Computed values

- low-density amorphous InGaZnO4 (4.75 g/cm³), In atom (bonded to 5 O; 3.21 Å from the defect) at interstitial H (charge -1; as H on metal; nearest metals Ga at 1.6 Å, In at 2.3 Å, Zn at 2.7 Å, Ga at 3.0 Å and Ga at 3.0 Å): HSE06 on r2SCAN geometries (remark: such values missed their lab check, which had only other elements; a learned potential made the glass; usually not the lowest form at this charge; includes a lasting rearrangement of the glass) ¹¹⁵In quadrupolar coupling constant C_Q -147 MHz